Computed values

β-Ga2O3 in C2/m, Fe on Ga's site next to Li on Ga's site, charge +1, spin 3, on the Ga site with 4 O at a mean 1.84 Å and the Ga site with 6 O at a mean 2.00 Å, about C1 symmetry, nucleus: O with 3 Ga at 1.85 to 2.01 Å, 5.79 Å from the atom with the most spin by DD-PBE0 on HSE06 geometries -> ¹⁷O isotropic hyperfine coupling constant -6.59 MHz, axial component of the ¹⁷O hyperfine tensor, (A∥ − A_iso)/2 -4.35 MHz, ¹⁷O quadrupole coupling constant 3.05 MHz, atomic spin population (Voronoi partitioning) 0.147 electrons
cubic Y2O3 in Ia-3, No. 206, Ca-on-Y substitution neighboring a Ge-on-Y substitution (Ca_Y–Ge_Y), charge +1, spin 1/2, on the Y site with 6 O at a mean 2.28 Å and the Y site with 6 O at a mean 2.28 Å, about C1 symmetry, nucleus: O with 2 Y at 2.23 to 2.29 Å and 1 Ca at 2.38 Å, with the most spin by r2SCAN on HSE06 geometries (remark: in a test radical the isotropic part was over 25% off the all-electron value) -> ¹⁷O isotropic hyperfine coupling constant -87.9 MHz, axial component of the ¹⁷O hyperfine tensor, (A∥ − A_iso)/2 -116 MHz
ordered Hf0.5Zr0.5O2 in Pc, No. 7, Y-on-Hf substitution neighboring a H interstitial (Y_Hf–H_i), polar orthorhombic phase, Hf and Zr in alternate (001) planes, charge -1, spin 1/2, about C1 symmetry, nucleus: O with 1 H at 1.02 Å, 1 Hf at 2.11 Å, 1 Zr at 2.24 Å and 1 Y at 2.38 Å, 3.44 Å from the atom with the most spin by r2SCAN on HSE06 geometries (remark: this charge is never the stable one; in a test radical the isotropic part was over 25% off the all-electron value) -> ¹⁷O isotropic hyperfine coupling constant -90.7 MHz, axial component of the ¹⁷O hyperfine tensor, (A∥ − A_iso)/2 -11.3 MHz
o-HfO2 in Pca2_1, No. 29, Mg-on-Hf substitution neighboring a H interstitial (Mg_Hf–H_i), charge 0, spin 1/2, about C1 symmetry, nucleus: O with 3 Hf at 2.05 to 2.15 Å, 2.76 Å from the atom with the most spin by DD-PBE0 on HSE06 geometries (remark: this charge is never the stable one; the electron may be partly the host's own) -> ¹⁷O isotropic hyperfine coupling constant -5.36 MHz, axial component of the ¹⁷O hyperfine tensor, (A∥ − A_iso)/2 -4.60 MHz, ¹⁷O quadrupole coupling constant 2.28 MHz, atomic spin population (Voronoi partitioning) 0.024 electrons